First-principles data

Compound & Functional & Remark & Activation barrier with respect to the separately adsorbed reactants [eV] \\
\hline
H2* + Cl* → HCl* + H* on Cu(111) & optB88-vdW//rev-vdW-DF2 & the same calculation in rev-vdW-DF2 missed its lab check & 1.11 \\
reaction Mo(CH2CHCH2)Cp(CO)2* + O* → Mo(CH2CHCH)Cp(CO)2* + OH* on Mo(110) & rev-vdW-DF2 & this method missed its lab check & 1.67 \\
BF* + H* → HF* + B* on W(110) & optB88-vdW//rev-vdW-DF2 & the same calculation in rev-vdW-DF2 missed its lab check; only an estimate, as no saddle converged & 2.58 \\
Al-to-Ti transfer of CH3CH(CH2)CH3 on Al-terminated Al3Ti(110) (Al(CH3CH(CH2)CH3)3F* + TiF3* → Al(CH3CH(CH2)CH3)2F* + Ti(CH3CH(CH2)CH3)F3*) & optB88-vdW//rev-vdW-DF2 & the same calculation in rev-vdW-DF2 missed its lab check; the barrier may be too low, as DFT didn't follow the whole path & 0.43 \\